[DFT (r2SCAN)] YPd4As2 (Cmmm): plasma frequency ωp = 4.48 eV, RMS Fermi velocity = 5.95 ×10⁵ m/s, ρ0λ product = 15.4 ×10⁻¹⁶ Ω m², ħω_p,min = 4.41 eV, largest principal value of ωp = 4.63 eV, resistivity × MFP along the best axis = 13.9 ×10⁻¹⁶ Ω m²
[DFT (r2SCAN)] Ca2RhGe2 (C2/m): plasma frequency ωp = 2.85 eV, RMS Fermi velocity = 4.20 ×10⁵ m/s, ρ0λ product = 27.0 ×10⁻¹⁶ Ω m², ħω_p,min = 1.80 eV, largest principal value of ωp = 4.00 eV, resistivity × MFP along the best axis = 14.1 ×10⁻¹⁶ Ω m²
[DFT (r2SCAN)] Zn11In (I4_1/amd): plasma frequency ωp = 5.44 eV, RMS Fermi velocity = 8.55 ×10⁵ m/s, ρ0λ product = 15.2 ×10⁻¹⁶ Ω m², ħω_p,min = 5.18 eV, largest principal value of ωp = 5.92 eV, resistivity × MFP along the best axis = 13.2 ×10⁻¹⁶ Ω m²
[r2SCAN+U+rVV10] LiV5Cl12 (C2/m): plasma frequency ωp = 0.28 eV, RMS Fermi velocity = 0.48 ×10⁵ m/s, ρ0λ product = 354 ×10⁻¹⁶ Ω m², ħω_p,min = 0.05 eV, largest principal value of ωp = 0.34 eV, resistivity × MFP along the best axis = 238 ×10⁻¹⁶ Ω m²
[DFT (r2SCAN)] VCr3Ni12 (P4/mmm): plasma frequency ωp = 2.99 eV, RMS Fermi velocity = 2.13 ×10⁵ m/s, ρ0λ product = 14.4 ×10⁻¹⁶ Ω m², ħω_p,min = 2.55 eV, largest principal value of ωp = 3.19 eV, resistivity × MFP along the best axis = 12.7 ×10⁻¹⁶ Ω m²
[DFT (r2SCAN)] La2Ni3PdGa4 (P-4m2): plasma frequency ωp = 4.02 eV, RMS Fermi velocity = 3.88 ×10⁵ m/s, ρ0λ product = 12.6 ×10⁻¹⁶ Ω m², ħω_p,min = 2.71 eV, largest principal value of ωp = 4.54 eV, resistivity × MFP along the best axis = 9.81 ×10⁻¹⁶ Ω m²
[DFT (r2SCAN)] TbAgSn (P63mc): plasma frequency ωp = 1.85 eV, RMS Fermi velocity = 5.10 ×10⁵ m/s, ρ0λ product = 81.5 ×10⁻¹⁶ Ω m², ħω_p,min = 1.27 eV, largest principal value of ωp = 2.08 eV, resistivity × MFP along the best axis = 67.2 ×10⁻¹⁶ Ω m²
[DFT (r2SCAN)] CaScIr (P4/nmm): plasma frequency ωp = 2.54 eV, RMS Fermi velocity = 4.28 ×10⁵ m/s, ρ0λ product = 34.2 ×10⁻¹⁶ Ω m², ħω_p,min = 2.41 eV, largest principal value of ωp = 2.61 eV, resistivity × MFP along the best axis = 33.6 ×10⁻¹⁶ Ω m²
[DFT (r2SCAN)] CaLaCu2 (Amm2): plasma frequency ωp = 3.60 eV, RMS Fermi velocity = 3.94 ×10⁵ m/s, ρ0λ product = 15.8 ×10⁻¹⁶ Ω m², ħω_p,min = 2.50 eV, largest principal value of ωp = 4.32 eV, resistivity × MFP along the best axis = 10.9 ×10⁻¹⁶ Ω m²
[DFT (r2SCAN)] Nb3CoB7 (Cmcm): plasma frequency ωp = 3.49 eV, RMS Fermi velocity = 3.37 ×10⁵ m/s, ρ0λ product = 14.7 ×10⁻¹⁶ Ω m², ħω_p,min = 3.44 eV, largest principal value of ωp = 3.57 eV, resistivity × MFP along the best axis = 14.4 ×10⁻¹⁶ Ω m²
[DFT (r2SCAN)] LaAu4Ge2 (P4_2/mnm): plasma frequency ωp = 3.79 eV, RMS Fermi velocity = 5.46 ×10⁵ m/s, ρ0λ product = 20.0 ×10⁻¹⁶ Ω m², ħω_p,min = 3.58 eV, largest principal value of ωp = 4.19 eV, resistivity × MFP along the best axis = 16.3 ×10⁻¹⁶ Ω m²
[DFT (r2SCAN)] La3Zn2In (P4/mmm): plasma frequency ωp = 3.54 eV, RMS Fermi velocity = 3.97 ×10⁵ m/s, ρ0λ product = 19.1 ×10⁻¹⁶ Ω m², ħω_p,min = 3.41 eV, largest principal value of ωp = 3.79 eV, resistivity × MFP along the best axis = 18.4 ×10⁻¹⁶ Ω m²
[DFT (r2SCAN)] Y4AlSeS2 (P2/m): plasma frequency ωp = 3.41 eV, RMS Fermi velocity = 5.25 ×10⁵ m/s, ρ0λ product = 23.9 ×10⁻¹⁶ Ω m², ħω_p,min = 2.93 eV, largest principal value of ωp = 3.92 eV, resistivity × MFP along the best axis = 19.6 ×10⁻¹⁶ Ω m²
[DFT (r2SCAN)] TiW (I4/mmm): plasma frequency ωp = 4.85 eV, RMS Fermi velocity = 3.32 ×10⁵ m/s, ρ0λ product = 7.38 ×10⁻¹⁶ Ω m², ħω_p,min = 3.69 eV, largest principal value of ωp = 5.34 eV, resistivity × MFP along the best axis = 6.17 ×10⁻¹⁶ Ω m²
[DFT (r2SCAN)] Ca2Mg5Ag3 (Cmc2_1): plasma frequency ωp = 4.27 eV, RMS Fermi velocity = 5.86 ×10⁵ m/s, ρ0λ product = 17.0 ×10⁻¹⁶ Ω m², ħω_p,min = 3.41 eV, largest principal value of ωp = 5.24 eV, resistivity × MFP along the best axis = 12.3 ×10⁻¹⁶ Ω m²
[DFT (r2SCAN)] TiRh5Ga4 (P4/mmm): plasma frequency ωp = 3.87 eV, RMS Fermi velocity = 4.65 ×10⁵ m/s, ρ0λ product = 17.8 ×10⁻¹⁶ Ω m², ħω_p,min = 3.75 eV, largest principal value of ωp = 3.93 eV, resistivity × MFP along the best axis = 16.1 ×10⁻¹⁶ Ω m²
[DFT (r2SCAN)] Sc2Cu2Al (P4/mbm): plasma frequency ωp = 4.10 eV, RMS Fermi velocity = 3.84 ×10⁵ m/s, ρ0λ product = 12.0 ×10⁻¹⁶ Ω m², ħω_p,min = 3.20 eV, largest principal value of ωp = 5.48 eV, resistivity × MFP along the best axis = 7.13 ×10⁻¹⁶ Ω m²
[DFT (r2SCAN)] Hf4In2BN (P-3m1): plasma frequency ωp = 3.61 eV, RMS Fermi velocity = 5.15 ×10⁵ m/s, ρ0λ product = 20.0 ×10⁻¹⁶ Ω m², ħω_p,min = 2.20 eV, largest principal value of ωp = 4.14 eV, resistivity × MFP along the best axis = 15.7 ×10⁻¹⁶ Ω m²
[DFT (r2SCAN)] Pt3Ga5Ge (C2/c): plasma frequency ωp = 6.20 eV, RMS Fermi velocity = 8.07 ×10⁵ m/s, ρ0λ product = 11.1 ×10⁻¹⁶ Ω m², ħω_p,min = 5.96 eV, largest principal value of ωp = 6.41 eV, resistivity × MFP along the best axis = 10.2 ×10⁻¹⁶ Ω m²
[DFT (r2SCAN)] ZnIn6Bi (C2/m): plasma frequency ωp = 7.35 eV, RMS Fermi velocity = 11.2 ×10⁵ m/s, ρ0λ product = 10.8 ×10⁻¹⁶ Ω m², ħω_p,min = 6.81 eV, largest principal value of ωp = 7.64 eV, resistivity × MFP along the best axis = 9.89 ×10⁻¹⁶ Ω m²
[DFT (r2SCAN)] BaSrPd4 (F-43m): plasma frequency ωp = 2.41 eV, RMS Fermi velocity = 4.21 ×10⁵ m/s, ρ0λ product = 41.2 ×10⁻¹⁶ Ω m²
[DFT (r2SCAN)] Fe7Ni5P4 (P1): plasma frequency ωp = 2.25 eV, RMS Fermi velocity = 2.01 ×10⁵ m/s, ρ0λ product = 24.7 ×10⁻¹⁶ Ω m², ħω_p,min = 1.86 eV, largest principal value of ωp = 2.76 eV, resistivity × MFP along the best axis = 18.4 ×10⁻¹⁶ Ω m²
[DFT (r2SCAN)] CaLaRh2As2 (Imm2): plasma frequency ωp = 3.11 eV, RMS Fermi velocity = 3.80 ×10⁵ m/s, ρ0λ product = 20.0 ×10⁻¹⁶ Ω m², ħω_p,min = 2.69 eV, largest principal value of ωp = 3.47 eV, resistivity × MFP along the best axis = 14.9 ×10⁻¹⁶ Ω m²
[DFT (r2SCAN)] Sc20Si12C (P2/m): plasma frequency ωp = 1.59 eV, RMS Fermi velocity = 1.82 ×10⁵ m/s, ρ0λ product = 37.8 ×10⁻¹⁶ Ω m², ħω_p,min = 1.37 eV, largest principal value of ωp = 1.80 eV, resistivity × MFP along the best axis = 27.6 ×10⁻¹⁶ Ω m²